[HSE] bixbyite In2O3 [Ia-3], Ti on In's site next to Zn on In's site, charge +1, spin 1/2, on the In site with 6 O at a mean 2.19 Å and the In site with 6 O at a mean 2.19 Å, about C1 symmetry, nucleus: In with 6 O at 2.15 to 2.19 Å, 2.16 Å from the atom with the most spin (remark: a lower, rearranged state exists): ¹¹⁵In nuclear quadrupole coupling constant = -97.5 MHz, nuclear quadrupole coupling asymmetry η = 0.17, spin density integrated over the atom's Voronoi cell = -0.009 electrons, site-projected net spin of s character (PAW sphere) = -0.005 electrons, atomic p spin population ρ_p (PAW sphere) = -0.007 electrons, integrated d spin density inside the atomic PAW sphere = -0.001 electrons